Simulation summary

Ba5NbN5 (space group Pbcm) by DFT-r2SCAN → band gap pressure coefficient 5.3 meV/GPa, calculated V(dE_g/dV) -0.35 eV, calculated hydrostatic deformation potential of the lowest direct gap (dE/d ln V) -1.03 eV, bulk modulus of elasticity 66.3 GPa
calcium selenite (CaSeO3) (space group P2_1/c) by r²SCAN+rVV10 → band gap pressure coefficient -27.2 meV/GPa, calculated V(dE_g/dV) 0.63 eV, calculated hydrostatic deformation potential of the lowest direct gap (dE/d ln V) 1.35 eV, bulk modulus of elasticity 23.1 GPa
SbO2F (space group Pnna) by DFT-r2SCAN → band gap pressure coefficient 37.6 meV/GPa, calculated V(dE_g/dV) -1.92 eV, calculated hydrostatic deformation potential of the lowest direct gap (dE/d ln V) -4.32 eV, bulk modulus of elasticity 51.0 GPa
Er(IO3)3·2H2O (space group P-1) by r²SCAN+rVV10 (remark: 4f levels left out) → band gap pressure coefficient -58.9 meV/GPa, calculated V(dE_g/dV) 2.35 eV, calculated hydrostatic deformation potential of the lowest direct gap (dE/d ln V) 2.11 eV, bulk modulus of elasticity 39.8 GPa
Sr6Ir5O15 (space group R32) by DFT-r2SCAN → band gap pressure coefficient 10.2 meV/GPa, calculated V(dE_g/dV) -1.02 eV, calculated hydrostatic deformation potential of the lowest direct gap (dE/d ln V) -0.81 eV, bulk modulus of elasticity 99.9 GPa
Rb2PdH4 (space group P4_2/mnm) by DFT-r2SCAN → band gap pressure coefficient 13.3 meV/GPa, calculated V(dE_g/dV) -0.19 eV, calculated hydrostatic deformation potential of the lowest direct gap (dE/d ln V) -0.07 eV, bulk modulus of elasticity 14.4 GPa
Rb2AgRhF6 (space group Fm-3m) by DFT-r2SCAN → band gap pressure coefficient 22.7 meV/GPa, calculated V(dE_g/dV) -1.29 eV, calculated hydrostatic deformation potential of the lowest direct gap (dE/d ln V) -1.68 eV, bulk modulus of elasticity 57.1 GPa
sulfurous oxychloride (SOCl2) (space group P2_1/c) by r²SCAN+rVV10 → band gap pressure coefficient -55.7 meV/GPa, calculated V(dE_g/dV) 0.53 eV, calculated hydrostatic deformation potential of the lowest direct gap (dE/d ln V) 0.58 eV, bulk modulus of elasticity 9.5 GPa
Co3VSe2S2 (space group Cmm2) by DFT-r2SCAN → band gap pressure coefficient -33.6 meV/GPa, calculated V(dE_g/dV) 1.36 eV, calculated hydrostatic deformation potential of the lowest direct gap (dE/d ln V) 1.35 eV, d ln M/d ln V 0.48, bulk modulus of elasticity 40.3 GPa
ScAs3S6 (space group P2_1/m) by r²SCAN+rVV10 → band gap pressure coefficient -26.1 meV/GPa, calculated V(dE_g/dV) 0.60 eV, calculated hydrostatic deformation potential of the lowest direct gap (dE/d ln V) 0.59 eV, bulk modulus of elasticity 23.0 GPa
KLiZnS2 (space group I-4m2) by DFT-r2SCAN → band gap pressure coefficient 94.1 meV/GPa, calculated V(dE_g/dV) -3.13 eV, calculated hydrostatic deformation potential of the lowest direct gap (dE/d ln V) -2.63 eV, bulk modulus of elasticity 33.3 GPa
Na3FeO3 (space group P2_1/c) by r²SCAN+U → band gap pressure coefficient 35.8 meV/GPa, calculated V(dE_g/dV) -2.38 eV, calculated hydrostatic deformation potential of the lowest direct gap (dE/d ln V) -2.44 eV, d ln M/d ln V 0.06, bulk modulus of elasticity 66.6 GPa
Sr3MgPtO6 (space group R-3c) by DFT-r2SCAN → band gap pressure coefficient 16.0 meV/GPa, calculated V(dE_g/dV) -1.91 eV, calculated hydrostatic deformation potential of the lowest direct gap (dE/d ln V) -1.99 eV, bulk modulus of elasticity 119 GPa
Y2Te5O13 (space group P-1) by r²SCAN+rVV10 → band gap pressure coefficient -28.8 meV/GPa, calculated V(dE_g/dV) 1.30 eV, calculated hydrostatic deformation potential of the lowest direct gap (dE/d ln V) -0.05 eV, bulk modulus of elasticity 45.3 GPa
Bi2ZnFeO6 (space group R3) by r²SCAN+U → band gap pressure coefficient -8.0 meV/GPa, calculated V(dE_g/dV) 0.89 eV, calculated hydrostatic deformation potential of the lowest direct gap (dE/d ln V) 1.10 eV, d ln M/d ln V 0.10, bulk modulus of elasticity 112 GPa
Ba2La2NiW2O12 (space group R-3m) by r²SCAN+U → band gap pressure coefficient -9.8 meV/GPa, calculated V(dE_g/dV) 1.21 eV, calculated hydrostatic deformation potential of the lowest direct gap (dE/d ln V) 1.11 eV, d ln M/d ln V -0.04, bulk modulus of elasticity 124 GPa
Rb2Zn3O4 (space group C2/c) by DFT-r2SCAN → band gap pressure coefficient 46.2 meV/GPa, calculated V(dE_g/dV) -2.93 eV, calculated hydrostatic deformation potential of the lowest direct gap (dE/d ln V) -2.93 eV, bulk modulus of elasticity 63.4 GPa
C4H12Cl4N2Pt (space group Cmce) by r²SCAN+rVV10 → band gap pressure coefficient -33.7 meV/GPa, calculated V(dE_g/dV) 0.63 eV, calculated hydrostatic deformation potential of the lowest direct gap (dE/d ln V) 0.57 eV, bulk modulus of elasticity 18.7 GPa
HoCuS2 (space group Pnma) by DFT-r2SCAN (remark: 4f levels left out) → band gap pressure coefficient -16.2 meV/GPa, calculated V(dE_g/dV) 1.29 eV, calculated hydrostatic deformation potential of the lowest direct gap (dE/d ln V) 0.46 eV, bulk modulus of elasticity 79.6 GPa
Sr2PtHfO6 (space group C2/m) by DFT-r2SCAN → band gap pressure coefficient 20.9 meV/GPa, calculated V(dE_g/dV) -3.78 eV, calculated hydrostatic deformation potential of the lowest direct gap (dE/d ln V) -4.09 eV, bulk modulus of elasticity 181 GPa
Zn2Al2S5 (space group P2_1) by DFT-r2SCAN → band gap pressure coefficient 60.0 meV/GPa, calculated V(dE_g/dV) -2.82 eV, calculated hydrostatic deformation potential of the lowest direct gap (dE/d ln V) -2.82 eV, bulk modulus of elasticity 47.0 GPa
Ba4PdTaO8 (space group Cmmm) by DFT-r2SCAN → band gap pressure coefficient -9.0 meV/GPa, calculated V(dE_g/dV) 1.01 eV, calculated hydrostatic deformation potential of the lowest direct gap (dE/d ln V) 0.92 eV, d ln M/d ln V 0.30, bulk modulus of elasticity 112 GPa
ScPSe3S (space group P-1) by r²SCAN+rVV10 → band gap pressure coefficient -116 meV/GPa, calculated V(dE_g/dV) 2.14 eV, calculated hydrostatic deformation potential of the lowest direct gap (dE/d ln V) 2.77 eV, bulk modulus of elasticity 18.4 GPa
dolomite-type SrSn(BO3)2 by DFT-r2SCAN → band gap pressure coefficient 66.1 meV/GPa, calculated V(dE_g/dV) -7.28 eV, calculated hydrostatic deformation potential of the lowest direct gap (dE/d ln V) -7.13 eV, bulk modulus of elasticity 110 GPa
LiIO4 (space group P21/c) by DFT-r2SCAN → band gap pressure coefficient -5.1 meV/GPa, calculated V(dE_g/dV) 0.15 eV, calculated hydrostatic deformation potential of the lowest direct gap (dE/d ln V) -0.02 eV, bulk modulus of elasticity 28.7 GPa
Mn5O8 (space group C2/m) by r²SCAN+U → band gap pressure coefficient -56.5 meV/GPa, calculated V(dE_g/dV) 4.30 eV, calculated hydrostatic deformation potential of the lowest direct gap (dE/d ln V) 0.64 eV, d ln M/d ln V 0.24, bulk modulus of elasticity 76.0 GPa
Na4Al3Ge3O12Br (space group P-43n) by DFT-r2SCAN → band gap pressure coefficient 82.4 meV/GPa, calculated V(dE_g/dV) -4.67 eV, calculated hydrostatic deformation potential of the lowest direct gap (dE/d ln V) -4.67 eV, bulk modulus of elasticity 56.7 GPa
Cs2CaTa6Cl18 (space group R-3) by DFT-r2SCAN → band gap pressure coefficient -17.1 meV/GPa, calculated V(dE_g/dV) 0.39 eV, calculated hydrostatic deformation potential of the lowest direct gap (dE/d ln V) 0.69 eV, bulk modulus of elasticity 22.5 GPa
Ba7Ir(BO3)6 (space group R-3) by DFT-r2SCAN → band gap pressure coefficient -3.2 meV/GPa, calculated V(dE_g/dV) 0.22 eV, calculated hydrostatic deformation potential of the lowest direct gap (dE/d ln V) 0.12 eV, bulk modulus of elasticity 69.8 GPa
C8H2O3Br2 (space group P-1) by r²SCAN+rVV10 → band gap pressure coefficient -280 meV/GPa, calculated V(dE_g/dV) 3.28 eV, calculated hydrostatic deformation potential of the lowest direct gap (dE/d ln V) 3.11 eV, bulk modulus of elasticity 11.7 GPa
boron disulfide (BS2) (space group P2_1/c) by r²SCAN+rVV10 → band gap pressure coefficient -124 meV/GPa, calculated V(dE_g/dV) 1.71 eV, calculated hydrostatic deformation potential of the lowest direct gap (dE/d ln V) 0.81 eV, bulk modulus of elasticity 13.7 GPa
GdH2Br (space group R-3m) by r²SCAN+rVV10 → band gap pressure coefficient -6.6 meV/GPa, calculated V(dE_g/dV) 0.21 eV, calculated hydrostatic deformation potential of the lowest direct gap (dE/d ln V) -0.45 eV, d ln M/d ln V 0.01, bulk modulus of elasticity 32.7 GPa